DFT results

At the DFT (PBEsol) level, Ta11W intermetallic (Cmmm) shows a D(E) averaged from about 0.4 eV below to about 0.4 eV above EF of 1.210 states/eV per atom, a Hill-averaged shear modulus GH of 75.17 GPa, a Hill Young's modulus EH of 202.0 GPa, a polycrystalline Poisson's ratio ν (Hill average) of 0.343, a longitudinal sound velocity vl (polycrystalline) of 4.279 km/s and a polycrystalline shear wave velocity of 2.090 km/s. According to DFT (PBEsol), an In_Mg center (site 1 of 3) in SrMg6Ga2 intermetallic (P4/mmm) (1 of 24 replaced) has a D(E) averaged from about 0.4 eV below to about 0.4 eV above EF of 0.395 states/eV per atom. At the r2SCAN meta-GGA level, CSb2Ti6 (P-62m) shows a D(E) averaged from about 0.4 eV below to about 0.4 eV above EF of 0.828 states/eV per atom. According to r2SCAN meta-GGA, La3Ir8In intermetallic (Cm) has a D(E) averaged from about 0.4 eV below to about 0.4 eV above EF of 0.852 states/eV per atom. At the DFT (PBEsol) level, AlAs3Ga5N3 (P31m) shows a D(E) averaged from about 0.4 eV below to about 0.4 eV above EF of 0.155 states/eV per atom. According to rev-vdW-DF2, a V_Ge^{0} center in gold zinc germanide (Au4ZnGe) (Fddd) (36-atom simulation cell) has a D(E) averaged from about 0.4 eV below to about 0.4 eV above EF of 0.360 states/eV per atom. At the HSE06 hybrid DFT level, Ti2CuAl3 intermetallic (P63/mmc) shows a D(E) averaged from about 0.4 eV below to about 0.4 eV above EF of 0.369 states/eV per atom, a spin polarisation in the vicinity of the Fermi level of -35.90 % and a maximum spin magnetic moment on a single atom of 0.814 μ_B. According to r2SCAN meta-GGA, a Lu_Rh center in Ti2Rh intermetallic (I4/mmm) (1 of 9 replaced) has a D(E) averaged from about 0.4 eV below to about 0.4 eV above EF of 0.829 states/eV per atom. At the HSE06 hybrid DFT level, Pb substituting for Al (next to 6 Al, 4 Ni and 4 Ru) in RuRhNiAl3 (P4mm) (8.33% Pb) shows a D(E) averaged from about 0.4 eV below to about 0.4 eV above EF of 0.196 states/eV per atom. At the DFT (PBEsol) level, a V_Co^{0} center in WCo2Ni intermetallic (P4/mmm) (32-atom simulation cell) shows a D(E) averaged from about 0.4 eV below to about 0.4 eV above EF of 0.865 states/eV per atom. According to DFT (PBEsol), Fe substituting for Cu in Pd7Cu (Fm-3m) (1 in 4) (remark: doubtful) has a D(E) averaged from about 0.4 eV below to about 0.4 eV above EF of 1.331 states/eV per atom and a total spin moment per cell of 8.934 μ_B. According to DFT (PBEsol), a V_Hf^{0} center (site 2 of 2) in ordered Hf0.6Zr0.4C (I4/mmm) (50-atom simulation cell) has a D(E) averaged from about 0.4 eV below to about 0.4 eV above EF of 0.236 states/eV per atom. At the DFT-LDA level, a H_i^{0} center in copper silicide (Cu2Si) (P-62m) (27-atom simulation cell) shows a D(E) averaged from about 0.4 eV below to about 0.4 eV above EF of 0.269 states/eV per atom. According to HSE06 hybrid DFT, a Sc_Pt^{0} center (site 1 of 3) in La2ScPt4Al3 intermetallic (P-4m2) (30-atom simulation cell) has a D(E) averaged from about 0.4 eV below to about 0.4 eV above EF of 0.562 states/eV per atom. At the WC level, Ti2CoPd intermetallic (Cmmm) shows a D(E) averaged from about 0.4 eV below to about 0.4 eV above EF of 1.191 states/eV per atom. At the DFT-LDA level, a V_Y^{0} center (15-fold site) in Y5AgZn2 intermetallic (Fmmm) (32-atom simulation cell) shows a D(E) averaged from about 0.4 eV below to about 0.4 eV above EF of 1.241 states/eV per atom.